Compound; Symmetry; Case; Theory; Remark; Principal ²⁹Si hyperfine value (smallest in size) [MHz]; Principal ²⁹Si hyperfine value (middle in size) [MHz]; Principal ²⁹Si hyperfine value (largest in size) [MHz]
4H-SiC; P63mc; Sc on Si's site next to interstitial F, 4H polytype, charge -1, spin 1/2, on the quasi-cubic site of Si, about C1 symmetry, nucleus: Si with 4 C at 1.87 to 1.89 Å, 4.38 Å from the atom with the most spin; HSE06; "this charge is never the stable one; the isotropic part lacks core polarization"; -13.2; -13.7; -24.6